Compound; Space group; Functional; Remark; Bulk elastic modulus [GPa]
MgGeS2; R-3m; GGA-PBEsol; -; 76
rock-salt SnAs; Fm-3m; GGA-PBEsol; -; 74
KNaTa2O6; Fm-3m; MACE-MPA-0+D3(BJ) (machine-learned potential); -; 187
HfTaNb2Ge2; I4mm; HSE06 hybrid DFT; -; 178
MgCu4In; F-43m; PET-OMAD-S (machine-learned potential); -; 103
V6PtMg; Pm-3; MACE-MPA-0 (machine-learned potential); -; 138
Ca2YZn3; P4/mmm; PET-MAD-S 1.6 (machine-learned potential); -; 44
LaYGaZn; F-43m; PET-OMAD-S (machine-learned potential); -; 60
MgCdZn3Se5; Imm2; MACE-MPA-0 (machine-learned potential); -; 50
In5AlAs3P3; P3m1; PET-MAD-S 1.6 (machine-learned potential); -; 62
Al4NP2As; P-4m2; HSE06 hybrid DFT; -; 102
YZrPt; P4/nmm; GGA-PBEsol; -; 100
SrCaLi2Sn2; P-3m1; HSE06 hybrid DFT; -; 32
PdIn2; I4/mcm; r2SCAN meta-GGA; -; 87
VRuF6; R-3; PET-OMat-S (machine-learned potential); -; 31
VPd2Au; P4/mmm; HSE06 hybrid DFT; -; 178
ScInSSe; R3m; GGA-PBEsol; -; 45
Hg3Bi2I2; P-1; rVV10; doubtful: it relaxed to a cell whose proportions differ from the given one's by over 8%; 20
HfZr3C; Pm-3m; PET-OMAD-S (machine-learned potential); -; 125
Sn5Ge4Pb3; P3m1; PET-OMAD-S (machine-learned potential); -; 41
Ti2C; R-3m; GGA-PBEsol; -; 144
C2GeSi7; R3m; PET-OMAD-S (machine-learned potential); -; 105
La4Al3GaO12; P-1; SevenNet-0 (machine-learned potential); doubtful: the cell is unstable against strain in DFT; 164
LaSc2In3Te6; Cm; GGA-PBEsol; -; 33
Mg8Ir2MnCu; P422; SevenNet-0 (machine-learned potential); not the ground state; 52
SrBa2PbTeSe3; Pm; optB88-vdW; -; 39
Ta2Ti2GeSi; P4mm; HSE06 hybrid DFT; -; 185
Ti3Fe; Immm; MACE-MPA-0 (machine-learned potential); -; 154
BaSrOsH6; F-43m; HISS; -; 52
NaGaS2; P-3m1; PET-MAD-S 1.6 (machine-learned potential); -; 59
Se4I4Br3Cl; P1; rVV10; -; 13
Pb2ZnSnSe4; P2/m; MACE-MPA-0 (machine-learned potential); -; 51